DFT results

According to LDA, P-site As ($\mathrm{As_{P}}$) (site 5 of 6) in triclinic InGa$_3$AlBP$_6$ [P1, no. 1] (1 in 24) has a calculated maximum bandgap in the neighbourhood of the Fermi energy of 1.104 eV and a calculated HOMO-LUMO gap of 1.104 eV.
According to HSE06, a neutral Ge antisite on the Sn site ($\mathrm{Ge_{Sn}}$) (site 2 of 2) in monoclinic MgSn$_2$GeO$_4$ [Pm, no. 6] (32-atom cell) has a calculated maximum bandgap in the neighbourhood of the Fermi energy of 1.914 eV and a calculated HOMO-LUMO gap of 1.914 eV.
At the HSE06@PBE level, a sheet of AlCl3 (under +1% of biaxial strain in its plane) shows a calculated maximum bandgap in the neighbourhood of the Fermi energy of 7.121 eV and a calculated HOMO-LUMO gap of 7.121 eV.
At the PBE level, Ge3Si7 [R3m] shows a calculated maximum bandgap in the neighbourhood of the Fermi energy of 0.568 eV and a calculated HOMO-LUMO gap of 0.568 eV. Measurements on Si0.7Ge0.3 (alloy, amorphous) find an optical gap of 1.5 eV (film, hydrogenated (a-SiGe:H), Tauc plot).
At the PBEsol level, hexagonal Mg$_2$Hf$_3$O$_8$ [P6$_3$mc, no. 186] shows a calculated maximum bandgap in the neighbourhood of the Fermi energy of 4.478 eV and a calculated HOMO-LUMO gap of 4.478 eV.
At the HSE06@PBE level, Bi-site As ($\mathrm{As_{Bi}}$) in trigonal BaMg$_2$Bi$_2$ [P$\bar{3}$m1, no. 164] (1 in 12) shows a calculated maximum bandgap in the neighbourhood of the Fermi energy of 1.108 eV and a calculated HOMO-LUMO gap of 1.108 eV.
At the PBEsol0 level, a neutral P vacancy defect ($\mathrm{Vac_{P}}$) (site 2 of 2) in orthorhombic Ga$_4$P$_3$As [Amm2, no. 38] (32-atom cell) shows a calculated maximum bandgap in the neighbourhood of the Fermi energy of 0.876 eV and a calculated HOMO-LUMO gap of 0.000 eV. In the lab, GaP0.75As0.25 (alloy, F-43m) shows a band gap of 2.12 eV (300 K, indirect, single-crystal epitaxial film, optical measurement).
According to LAK, Ge-site Sb ($\mathrm{Sb_{Ge}}$) (site 3 of 9) in monoclinic Ge$_9$Si [Cm, no. 8] (1 in 27) has a calculated maximum bandgap in the neighbourhood of the Fermi energy of 0.715 eV and a calculated HOMO-LUMO gap of 0.000 eV.
According to PBE0, stannite Cu$_2$CdSnS$_4$ [I$\bar{4}$2m, no. 121] (remark: doubtful) has a calculated maximum bandgap in the neighbourhood of the Fermi energy of 1.715 eV. When Cu2CdSnS4 (I-42m) is measured, the band gap is 1.37 eV.
According to PBEsol0, rhombohedral GeSi$_3$ [R3m, no. 160] has a calculated maximum bandgap in the neighbourhood of the Fermi energy of 1.706 eV and a calculated HOMO-LUMO gap of 1.706 eV.
According to PBE, trigonal GeSi$_{11}$ [P3m1, no. 156] has a calculated maximum bandgap in the neighbourhood of the Fermi energy of 0.609 eV and a calculated HOMO-LUMO gap of 0.609 eV.
According to r2SCAN+D3(BJ), hexagonal WSeTe [P6$_3$mc, no. 186] has a calculated maximum bandgap in the neighbourhood of the Fermi energy of 0.812 eV and a calculated HOMO-LUMO gap of 0.812 eV.
At the r2SCAN level, Cs-site K ($\mathrm{K_{Cs}}$) in rock-salt CsCl [Fm$\bar{3}$m, no. 225] (1 in 16) shows a calculated maximum bandgap in the neighbourhood of the Fermi energy of 5.447 eV and a calculated HOMO-LUMO gap of 5.447 eV. In the lab, undoped CsCl (Pm-3m) shows a band gap of 8.3 eV.
At the r2SCAN level, monoclinic GeSi$_2$N$_4$ [P2$_1$/m, no. 11] shows a calculated maximum bandgap in the neighbourhood of the Fermi energy of 4.076 eV and a calculated HOMO-LUMO gap of 4.076 eV.
At the HSE06 level, N substituting for O in BaPbAlTaO6 [I-4m2] (1 in 18) shows a calculated maximum bandgap in the neighbourhood of the Fermi energy of 2.483 eV, a calculated HOMO-LUMO gap of 0.000 eV, a total spin magnetic moment of the cell of 1 Bohr magnetons and a maximum site-projected spin moment of 0.718 Bohr magnetons.
At the PBE+D3(BJ) level, W4Se5Te3 [P3m1] shows a calculated maximum bandgap in the neighbourhood of the Fermi energy of 0.585 eV and a calculated HOMO-LUMO gap of 0.585 eV.